Calculated properties

formula & space group & functional & result & observed \\
\hline
CrB-type strontium monosilicide & - & DFT-r2SCAN & density 3.47 g/cc; Fermi-level density of states 0.28 per eV per atom & density = 3.47 g/cm³ (CrB type (CaSi isotype), single crystal, X-ray density) \\
Co₈S₉Cl₆₀ & P2 & DFT-r2SCAN & density 2.57 g/cc; energy above the lowest-energy combination of other phases 45 meV per atom; E_coh 2.32 eV per atom & - \\
ordered GeSe₀.₅S₀.₅ & Pmc2₁ & DFT-r2SCAN & density 4.54 g/cc; energy above the lowest-energy combination of other phases 46 meV per atom; E_coh 3.53 eV per atom & - \\
ReO₂F₂ & P4/mmm & r2SCAN+rVV10 & density 4.69 g/cc; energy above the lowest-energy combination of other phases 66 meV per atom; E_coh 5.11 eV per atom; Fermi-level density of states 0.19 per eV per atom & - \\